r2SCAN+rVV10 with HSE06 band edges gives the P4/nmm BaHCl(101)/Pnnm RuP2(101) heterojunction a valence band offset (BaHCl relative to RuP2) of -1.88 eV and a conduction band offset (BaHCl relative to RuP2) of 1.51 eV.
r2SCAN+rVV10 with dielectric-dependent hybrid r2SCAN band edges predicts that the I-42d MgGeAs2(100)/I-42d ZnGeAs2(100) heterojunction, lattice match 2 (remark: not checked against measurements) has a valence band offset (MgGeAs2 relative to ZnGeAs2) of -0.47 eV and a conduction band offset (MgGeAs2 relative to ZnGeAs2) of 0.24 eV.
r2SCAN+rVV10 with HSE06 band edges predicts that C2/c GdNbO4(22-1) on Fm-3m Na2O(111) (remark: 4f levels left out) has a valence band offset (GdNbO4 relative to Na2O) of -1.62 eV and a conduction band offset (GdNbO4 relative to Na2O) of -0.03 eV.
r2SCAN+rVV10 with HSE06 band edges predicts that Fm-3m CrN(100) on F-43m SiGe(110) has a valence band offset (CrN relative to SiGe) of -0.79 eV and a conduction band offset (CrN relative to SiGe) of -0.18 eV.
r2SCAN+rVV10 with HSE06 band edges gives the Fm-3m CaS(100)/C2/m Sb2AsS2(20-1) heterojunction a valence band offset (CaS relative to Sb2AsS2) of -1.40 eV and a conduction band offset (CaS relative to Sb2AsS2) of 1.39 eV.
r2SCAN+rVV10 with HSE06 band edges gives R-3 MgPSe3(0001) on I4/mmm Bi2O2Se(112) a valence band offset (MgPSe3 relative to Bi2O2Se) of -1.47 eV.
r2SCAN+rVV10 with HSE06 band edges gives the Fdd2 Ba3P4(110)/R-3m CuGaO2(01-12) heterojunction a valence band offset (Ba3P4 relative to CuGaO2) of 1.24 eV and a conduction band offset (Ba3P4 relative to CuGaO2) of -0.13 eV.
r2SCAN+rVV10 with HSE06 band edges gives Fm-3m LaP(100) on P21/m HfS3(001) a valence band offset (LaP relative to HfS3) of 1.26 eV and a conduction band offset (LaP relative to HfS3) of -0.60 eV.
r2SCAN+rVV10 with HSE06 band edges gives the I23 Bi12GeO20(100)/F-43m SiC(100) heterojunction a valence band offset (Bi12GeO20 relative to SiC) of -1.34 eV.
r2SCAN+rVV10 with HSE06 band edges predicts that the Fm-3m BaTe(100)/P-3m1 Sm2O2S(0001) heterojunction (remark: 4f levels left out) has a valence band offset (BaTe relative to Sm2O2S) of 1.52 eV and a conduction band offset (BaTe relative to Sm2O2S) of -0.37 eV.
r2SCAN+rVV10 with HSE06 band edges gives the I-42d AgInS2(101)/I-42d ZnSiAs2(101) heterojunction, lattice match 2 (remark: this method missed its lab check) a valence band offset (AgInS2 relative to ZnSiAs2) of -0.41 eV and a conduction band offset (AgInS2 relative to ZnSiAs2) of -0.65 eV.
r2SCAN+rVV10 with HSE06 band edges predicts that the I-4 BPO4(100)/Fm-3m LaP(100) heterojunction has a valence band offset (BPO4 relative to LaP) of -8.07 eV and a conduction band offset (BPO4 relative to LaP) of 1.50 eV.